With RPBE, we obtain for Ti3WSi4 (space group Pmmm) a density of states within about 0.2 eV of the Fermi level of 0.543 states/eV per atom.